Computed values

DFT-r2SCAN gives an In atom (bonded to 5 O; to 6 O without the defect; 2.60 Å from the defect) at an O vacancy (charge +2; the missing O was bonded to 2 In, 1 Ga and 1 Zn; nearest metals Zn at 2.2 Å, Ga at 2.4 Å, In at 2.4 Å, In at 2.6 Å and Zn at 3.5 Å) in amorphous In-Ga-Zn oxide (In:Ga:Zn = 2:1:1) (remark: such values missed their lab check, which had only other elements; a learned potential made the glass) a C_Q(¹¹⁵In) of 287 MHz and an asymmetry parameter η of the electric field gradient tensor of 0.32.